Relaxed structures from a DFT study of an ordered monolayer of the thiol C10H5F17S (R-SH → RS* + ½ H2, R = 1H,1H,2H,2H-perfluorodecyl) on bare Ni(111)

They can include metastable forms, forms that only their symmetry keeps from distorting, and reference structures, such as a clean host or a free molecule. Many lattices were held, and may come from another functional. Learned potentials proposed many of the starting structures, and made any amorphous part.

A slab (10 C, 17 F, 4 H, 24 Ni and 1 S atoms, net moment 15 μB), relaxed in rev-vdW-DF2 with the first 12 atoms held:
56
Lattice="-1.2251 6.366 0 -4.9006 0 0 0 0 42" pbc="T T F"
Ni -4.901 1.415 1
Ni -2.45 1.415 1
Ni -3.675 3.537 1
Ni -1.225 3.537 1
Ni -4.901 5.659 1
Ni -2.45 5.659 1
Ni -3.675 0.707 3.001
Ni -1.225 0.707 3.001
Ni -4.901 2.829 3.001
Ni -2.45 2.829 3.001
Ni -3.675 4.951 3.001
Ni -1.225 4.951 3.001
Ni -2.451 0.005 5.035
Ni -3.672 2.119 5.015
Ni -1.23 2.124 5.027
Ni -4.905 4.236 5.033
Ni -2.447 4.238 5.019
Ni -1.224 6.364 5.004
Ni -4.891 1.385 6.99
Ni -3.67 3.546 7.012
Ni -4.891 5.649 7.015
Ni -2.439 5.652 7.004
Ni -2.455 1.378 7.103
Ni -1.184 3.547 7.114
S -2.074 2.607 8.844
H -4.88 1.428 9.397
H -3.162 6.239 9.922
C -0.856 1.76 9.98
C -1.562 0.596 10.669
H -0.539 2.536 10.694
F -5.76 5.571 10.89
H -2.424 0.959 11.252
F -3.131 4.239 11.649
C -1.847 6.226 11.609
F -4.883 0.754 12.444
C -2.586 5.172 12.497
F -0.734 3.747 12.935
F -3.595 5.835 13.138
F -3.027 2.426 13.635
C -1.733 4.426 13.581
F -1.189 5.359 14.41
C -2.528 3.391 14.463
F -0.665 2.001 14.981
F -3.556 4.053 15.067
C -1.678 2.686 15.587
F -3.007 0.704 15.683
F -1.16 3.647 16.404
C -2.48 1.673 16.485
F -0.627 0.254 17.004
F -3.488 2.351 17.107
C -1.631 0.964 17.597
F -4.191 5.33 17.773
F -1.095 1.906 18.424
C -3.639 6.321 18.505
F -3.381 0.578 19.21
F -2.757 5.773 19.373

A slab (10 C, 17 F, 4 H, 24 Ni and 1 S atoms, net moment 14.9 μB), relaxed in rev-vdW-DF2 with the first 12 atoms held:
56
Lattice="-1.2251 6.366 0 -4.9006 0 0 0 0 42" pbc="T T F"
Ni -4.901 1.415 1
Ni -2.45 1.415 1
Ni -3.675 3.537 1
Ni -1.225 3.537 1
Ni -4.901 5.659 1
Ni -2.45 5.659 1
Ni -3.675 0.707 3.001
Ni -1.225 0.707 3.001
Ni -4.901 2.829 3.001
Ni -2.45 2.829 3.001
Ni -3.675 4.951 3.001
Ni -1.225 4.951 3.001
Ni -3.675 2.13 5.029
Ni -1.224 2.115 5.005
Ni -4.893 4.247 5.024
Ni -2.449 4.24 5.011
Ni -6.119 6.355 5.03
Ni -3.68 6.36 5.023
Ni -4.908 1.395 7.003
Ni -2.452 1.415 7.01
Ni -1.227 3.506 6.989
Ni -2.452 5.665 7.016
Ni -3.662 3.503 7.093
Ni -4.94 5.664 7.116
S -4.062 4.714 8.848
H -1.115 3.278 9.298
C -5.238 3.744 9.93
H -3.821 2.093 10.005
F -1.084 0.897 10.57
H -5.711 4.477 10.598
C -4.431 2.701 10.697
H -3.752 3.19 11.413
C -0.446 1.752 11.451
F -3.607 0.201 11.84
F -1.435 2.457 12.115
C -4.583 0.899 12.511
F -2.279 5.318 12.503
F -3.99 1.781 13.371
C -1.743 6.244 13.359
F -4.842 4.763 13.831
F -1.524 0.559 13.976
F -2.33 3.563 14.546
C -5.82 5.48 14.465
F -4.025 0.034 15.29
C -1.757 4.493 15.359
F -4.832 3.033 15.851
F -2.731 5.213 15.991
F -2.295 1.779 16.511
C -0.928 3.739 16.464
C -1.757 2.729 17.328
F -5.281 4.66 17.308
F -4.871 1.216 17.9
F -2.76 3.405 17.963
C -0.957 1.966 18.437
F -1.82 1.143 19.078
F -5.327 2.822 19.336

A slab (10 C, 17 F, 4 H, 24 Ni and 1 S atoms, net moment 15 μB), relaxed in rev-vdW-DF2 with the first 12 atoms held:
56
Lattice="-1.2251 6.366 0 -4.9006 0 0 0 0 42" pbc="T T F"
Ni -4.901 1.415 1
Ni -2.45 1.415 1
Ni -3.675 3.537 1
Ni -1.225 3.537 1
Ni -4.901 5.659 1
Ni -2.45 5.659 1
Ni -3.675 0.707 3.001
Ni -1.225 0.707 3.001
Ni -4.901 2.829 3.001
Ni -2.45 2.829 3.001
Ni -3.675 4.951 3.001
Ni -1.225 4.951 3.001
Ni -3.678 2.129 5.031
Ni -1.228 2.115 5.007
Ni -4.897 4.246 5.031
Ni -2.457 4.234 5.019
Ni -3.688 6.36 5.027
Ni -1.224 6.354 5.028
Ni -4.916 1.389 7.005
Ni -2.462 1.411 7.012
Ni -1.241 3.507 6.999
Ni -2.466 5.666 7.002
Ni -3.684 3.498 7.118
Ni -4.948 5.661 7.136
S -4.261 4.605 8.895
H -1.398 3.226 9.208
C -5.553 3.687 9.884
H -4.223 1.979 10.09
H -1.16 4.444 10.499
F -1.598 0.919 10.601
C -4.841 2.635 10.729
C -0.924 1.749 11.478
H -4.175 3.12 11.46
F -4.138 0.153 11.909
F -1.881 2.512 12.123
F -2.838 5.313 12.528
C -0.213 0.874 12.557
F -4.522 1.746 13.428
C -2.31 6.237 13.39
F -5.433 4.743 13.907
F -2.095 0.569 13.98
C -1.518 5.47 14.516
F -2.945 3.564 14.581
F -4.634 0.024 15.35
C -2.379 4.495 15.399
F -5.475 3.024 15.926
F -3.359 5.225 16.01
C -1.572 3.743 16.521
F -2.959 1.798 16.569
C -2.422 2.749 17.384
F -1.03 4.668 17.365
F -0.657 1.223 17.987
F -3.424 3.441 18.002
C -1.641 1.988 18.508
F -2.519 1.18 19.147
F -1.112 2.844 19.406

A slab (10 C, 17 F, 4 H, 28 Ni and 1 S atoms, net moment 17.4 μB), relaxed in rev-vdW-DF2 with the first 14 atoms held:
60
Lattice="4.9006 4.244 0 -6.1257 2.122 0 0 0 42" pbc="T T F"
Ni -2.45 1.415 1
Ni 0 1.415 1
Ni -3.675 3.537 1
Ni -1.225 3.537 1
Ni 1.225 3.537 1
Ni 3.675 3.537 1
Ni 0 5.659 1
Ni -1.225 0.707 3.001
Ni -4.901 2.829 3.001
Ni -2.45 2.829 3.001
Ni 0 2.829 3.001
Ni 2.45 2.829 3.001
Ni -1.225 4.951 3.001
Ni 1.225 4.951 3.001
Ni -0.005 0.006 5.02
Ni -3.674 2.137 5.02
Ni -1.216 2.121 5.029
Ni 1.22 2.131 5.021
Ni -2.453 4.243 5.013
Ni 0.01 4.249 5.033
Ni 2.446 4.249 5.019
Ni -2.458 1.438 7.007
Ni 3.681 3.542 7.007
Ni -1.244 3.555 7.004
Ni -0.006 5.658 7.007
Ni -0.048 1.387 7.1
Ni -3.672 3.55 7.066
Ni 1.235 3.602 7.099
S 1.173 2.105 8.73
H -2.128 4.146 9.655
H -3.928 2.337 9.86
C -4.101 3.379 10.166
C -2.808 4.103 10.527
H 3.111 3.014 10.854
H 1.294 1.292 10.988
F -1.663 2.125 11.197
F 0.068 4.229 11.234
C -2.103 3.359 11.647
C -0.869 4.12 12.235
F -1.278 5.383 12.573
F -2.983 3.117 12.683
F 0.2 2.192 13.137
F 2.01 4.263 13.117
C -0.202 3.453 13.492
C 1.038 4.22 14.081
F 0.654 5.492 14.384
F -1.142 3.358 14.474
F 3.845 4.449 15.044
F 2.055 2.296 15.06
C 1.648 3.56 15.376
C 2.867 4.339 15.993
F -2.45 1.346 16.345
F 0.674 3.489 16.33
F -2.188 4.534 16.937
F -5.304 2.422 16.994
C 3.495 3.662 17.261
C -0.191 0.189 17.882
F 2.543 3.557 18.233
F -0.554 1.423 18.291
F -0.975 5.855 18.951

A slab (10 C, 17 F, 4 H, 28 Ni and 1 S atoms, net moment 17.3 μB), relaxed in rev-vdW-DF2 with the first 14 atoms held:
60
Lattice="4.9006 4.244 0 -6.1257 2.122 0 0 0 42" pbc="T T F"
Ni -2.45 1.415 1
Ni 0 1.415 1
Ni -3.675 3.537 1
Ni -1.225 3.537 1
Ni 1.225 3.537 1
Ni 3.675 3.537 1
Ni 0 5.659 1
Ni -1.225 0.707 3.001
Ni -4.901 2.829 3.001
Ni -2.45 2.829 3.001
Ni 0 2.829 3.001
Ni 2.45 2.829 3.001
Ni -1.225 4.951 3.001
Ni 1.225 4.951 3.001
Ni -0.003 0.015 5.036
Ni -3.676 2.125 5.011
Ni -1.227 2.126 5.022
Ni 1.216 2.13 5.026
Ni -2.444 4.249 5.016
Ni 0.001 4.245 5.025
Ni 2.441 4.242 5.03
Ni -2.462 1.413 7.013
Ni -3.66 3.53 7.001
Ni 3.693 3.54 7.013
Ni -1.255 3.551 7.046
Ni 0.007 5.668 7.011
Ni -0.008 1.39 7.096
Ni 1.271 3.555 7.101
S 0.235 2.72 8.79
H 3.161 2.801 9.639
H -4.59 2.984 9.685
C 1.258 1.845 10.092
C 2.482 2.66 10.501
H 0.561 1.712 10.934
H 2.189 3.655 10.876
F -2.431 2.827 11.12
F -0.74 4.964 11.184
C -2.895 4.043 11.596
C -1.673 4.823 12.184
F 4.017 3.95 12.538
F -3.755 3.765 12.641
F -0.564 2.906 13.053
F 1.224 4.984 13.06
C -0.983 4.155 13.429
C 0.251 4.931 14.021
F -5.047 1.953 14.331
F -1.911 4.034 14.42
F -1.816 0.858 14.977
F 1.252 3.003 15.012
C 0.864 4.275 15.317
C 2.099 5.04 15.921
F -3.188 2.065 16.245
F -0.104 4.228 16.279
F 0.071 0.907 16.925
F 3.097 3.105 16.928
C 2.704 4.381 17.21
C -0.952 0.877 17.808
F -1.261 2.142 18.167
F 1.753 4.347 18.189
F -0.549 0.203 18.909

A slab (10 C, 17 F, 4 H, 28 Ni and 1 S atoms, net moment 17.4 μB), relaxed in rev-vdW-DF2 with the first 14 atoms held:
60
Lattice="4.9006 4.244 0 -6.1257 2.122 0 0 0 42" pbc="T T F"
Ni -2.45 1.415 1
Ni 0 1.415 1
Ni -3.675 3.537 1
Ni -1.225 3.537 1
Ni 1.225 3.537 1
Ni 3.675 3.537 1
Ni 0 5.659 1
Ni -1.225 0.707 3.001
Ni -4.901 2.829 3.001
Ni -2.45 2.829 3.001
Ni 0 2.829 3.001
Ni 2.45 2.829 3.001
Ni -1.225 4.951 3.001
Ni 1.225 4.951 3.001
Ni -0.004 0.012 5.034
Ni -3.674 2.137 5.03
Ni -1.222 2.121 5.02
Ni 1.226 2.117 5.023
Ni -2.446 4.244 5.015
Ni 0.011 4.248 5.017
Ni 2.444 4.243 5.015
Ni -2.459 1.404 7.003
Ni -1.225 3.546 7.004
Ni 3.69 3.542 7.006
Ni 0.004 5.641 7.005
Ni -0.051 1.405 7.111
Ni -3.617 3.526 7.095
Ni 1.232 3.533 7.066
S 1.225 2.035 8.754
H 3.033 4.214 9.627
H 0.4 4.132 9.681
C 1.069 3.361 10.087
C 2.398 3.983 10.505
H 0.567 2.854 10.924
F -2.451 4.105 10.858
H 2.18 4.941 11.007
F -0.772 6.155 11.141
C 3.184 3.121 11.475
C 4.403 3.871 12.12
F -0.917 0.873 12.508
F 2.361 2.689 12.498
F -3.742 1.838 12.996
F -0.692 4.028 12.989
C -1.067 5.291 13.363
C -4.712 1.786 13.961
F 1.044 0.934 14.291
F -2.006 5.205 14.348
F -1.911 2.037 14.935
F 1.238 4.097 14.876
C 0.808 5.341 15.236
C -2.887 1.88 15.879
F -0.163 5.219 16.188
F -3.323 3.113 16.27
F 3.092 4.18 16.785
F -0.014 2.056 16.861
C -2.246 1.181 17.129
C -1.023 1.939 17.752
F 1.711 5.31 18.109
F -1.377 3.17 18.179
F -0.579 1.223 18.809

A slab (10 C, 17 F, 4 H, 32 Ni and 1 S atoms, net moment 20 μB), relaxed in rev-vdW-DF2 with the first 16 atoms held:
64
Lattice="-7.3508 4.244 0 -2.4503 -4.244 0 0 0 42" pbc="T T F"
Ni -2.45 -2.829 1
Ni -6.126 -0.707 1
Ni -3.675 -0.707 1
Ni -1.225 -0.707 1
Ni -7.351 1.415 1
Ni -4.901 1.415 1
Ni -2.45 1.415 1
Ni -6.126 3.537 1
Ni -4.901 -1.415 3.001
Ni -2.45 -1.415 3.001
Ni -8.576 0.707 3.001
Ni -6.126 0.707 3.001
Ni -3.675 0.707 3.001
Ni -1.225 0.707 3.001
Ni -7.351 2.829 3.001
Ni -4.901 2.829 3.001
Ni -3.688 -2.119 5.041
Ni -1.227 -2.125 5.006
Ni -7.346 -0.001 5.016
Ni -4.892 0.002 5.034
Ni -2.457 -0.003 5.016
Ni -0.002 -0.003 5.004
Ni -6.115 2.115 5.036
Ni -3.675 2.122 5.022
Ni -2.432 -2.855 7.001
Ni -4.885 -2.834 7.048
Ni -8.589 -0.687 7.022
Ni -6.144 -0.685 7.004
Ni -1.197 -0.73 7.001
Ni -7.364 1.418 7.021
Ni -3.636 -0.784 7.089
Ni -4.953 1.48 7.097
S -3.692 0.673 8.677
H -3.229 -3.201 9.341
H -1.306 -0.517 10.027
C -1.327 0.574 10.182
C -2.76 1.086 10.24
H -5.262 -2.063 10.334
F -8.203 1.049 10.563
H -3.338 0.615 11.047
F -6.503 3.284 11.139
C -3.044 -3.339 11.464
C -8.927 0.36 11.503
F -2.976 -1.96 11.631
F -5.972 0.611 12.056
F -1.28 0.404 12.544
F -6.747 -1.385 12.625
C -8.215 0.48 12.897
C -6.739 -0.061 12.966
F -8.212 1.798 13.251
F -3.833 0.115 13.618
F -8.947 -0.224 13.805
F -4.683 -1.843 14.233
C -6.085 0.086 14.397
C -4.638 -0.512 14.526
F -6.024 1.415 14.699
F -1.699 -0.427 15.207
F -6.881 -0.54 15.309
F -2.588 -2.313 15.905
C -3.99 -0.355 15.946
C -2.559 -0.975 16.09
F -3.887 0.971 16.248
F -4.782 -0.96 16.877
F -2.114 -0.722 17.342

A slab (10 C, 17 F, 4 H, 32 Ni and 1 S atoms, net moment 19.8 μB), relaxed in rev-vdW-DF2 with the first 16 atoms held:
64
Lattice="-1.2251 6.366 0 -6.1257 -2.122 0 0 0 42" pbc="T T F"
Ni -6.126 -0.707 1
Ni -3.675 -0.707 1
Ni -4.901 1.415 1
Ni -2.45 1.415 1
Ni -6.126 3.537 1
Ni -3.675 3.537 1
Ni -1.225 3.537 1
Ni -2.45 5.659 1
Ni -4.901 -1.415 3.001
Ni -6.126 0.707 3.001
Ni -3.675 0.707 3.001
Ni -1.225 0.707 3.001
Ni -4.901 2.829 3.001
Ni -2.45 2.829 3.001
Ni -3.675 4.951 3.001
Ni -1.225 4.951 3.001
Ni -4.89 -0.005 5.032
Ni -2.45 -0.006 5.036
Ni -0.007 -0.003 5.037
Ni -6.123 2.125 5.008
Ni -3.671 2.131 5.024
Ni -1.224 2.119 5.012
Ni -2.448 4.25 5.021
Ni -4.899 4.25 5.017
Ni -6.141 -0.694 7.024
Ni -4.902 1.416 7.007
Ni -2.45 1.431 7.008
Ni -6.119 3.52 7.012
Ni -1.199 3.522 7.013
Ni -3.743 -0.699 7.099
Ni -3.671 3.516 7.05
Ni -2.377 5.67 7.101
S -3.633 4.958 8.701
H -4.625 2.285 9.409
H -2.357 3.364 9.987
C -3.326 3.848 10.178
C -4.452 2.835 10.356
F -5.497 0.087 10.594
H -5.394 3.335 10.635
F -2.976 1.094 11.027
H -3.242 4.533 11.035
C -4.089 1.82 11.421
C -5.235 0.803 11.735
F -6.355 1.532 12.048
F -0.116 0.07 12.125
F -3.837 -0.934 12.576
F -3.756 2.46 12.596
C -4.953 -0.205 12.904
C -6.113 -1.226 13.212
F -1.153 1.578 13.385
F -2.348 4.582 13.712
F -4.695 0.508 14.034
F -5.92 3.579 14.329
C -7.092 4.26 14.496
C -2.112 5.352 14.814
F -2.021 -0.313 15.113
F -3.301 2.619 15.378
F -5.753 -1.279 15.574
F -0.728 3.606 15.682
C -1.797 4.388 16.011
C -2.962 3.42 16.409
F -4.055 4.106 16.812
F -1.485 5.124 17.116
F -2.537 2.645 17.432

A slab (10 C, 17 F, 4 H, 32 Ni and 1 S atoms, net moment 20.2 μB), relaxed in rev-vdW-DF2 with the first 16 atoms held:
64
Lattice="-2.4503 8.488 0 -4.9006 0 0 0 0 42" pbc="T T F"
Ni -4.901 1.415 1
Ni -2.45 1.415 1
Ni -3.675 3.537 1
Ni -1.225 3.537 1
Ni -4.901 5.659 1
Ni -2.45 5.659 1
Ni -6.126 7.781 1
Ni -3.675 7.781 1
Ni -3.675 0.707 3.001
Ni -1.225 0.707 3.001
Ni -4.901 2.829 3.001
Ni -2.45 2.829 3.001
Ni -6.126 4.951 3.001
Ni -3.675 4.951 3.001
Ni -4.901 7.073 3.001
Ni -2.45 7.073 3.001
Ni -4.9 0.003 5.023
Ni -2.445 0.005 5.03
Ni -3.677 2.112 5.044
Ni -1.229 2.115 5.018
Ni -4.901 4.242 5.007
Ni -2.453 4.242 5.009
Ni -6.124 6.37 5.017
Ni -3.674 6.377 5.035
Ni -3.684 3.569 7.012
Ni -1.225 3.568 7.006
Ni -4.904 5.644 7.02
Ni -2.438 5.634 7.027
Ni -6.119 7.75 7.004
Ni -4.884 1.444 7.065
Ni -2.5 1.478 7.087
Ni -3.654 7.697 7.089
S -1.253 0.731 8.654
H -5.308 3.436 9.555
H -2.053 3.173 10.194
C -0.764 1.426 10.309
H -4.608 1.15 10.447
C -0.989 2.932 10.351
F -4.911 5.684 10.933
H -1.382 0.894 11.046
F -2.113 5.262 11.505
C -5.451 3.49 11.69
C -5.707 5.026 11.838
F -4.1 3.255 11.877
F -1.213 2.852 12.72
F -6.668 7.604 12.688
F -4.465 7.746 12.775
C -5.437 5.619 13.262
C -5.561 7.183 13.367
F -4.171 5.277 13.637
F -3.735 1.404 14.147
F -6.325 5.067 14.141
F -1.639 0.975 14.746
C -5.672 7.682 14.859
C -2.948 0.729 15.038
F -6.934 7.405 15.296
F -4.779 6.99 15.625
F -3.731 3.542 15.827
F -1.662 3.121 16.432
C -3.225 1.281 16.477
C -2.957 2.814 16.66
F -4.529 1.066 16.811
F -2.429 0.614 17.363
F -3.262 3.145 17.936
